## low-density amorphous InGaZnO4 (5.53 g/cm³), Ga atom (bonded to 4 O at 1.85 to 1.91 Å), defect-free, quenched sample 1
r²SCAN results
remark: such values missed their lab check; a learned potential made the glass
C_Q(⁷¹Ga): 14.0 MHz
η (EFG): 0.60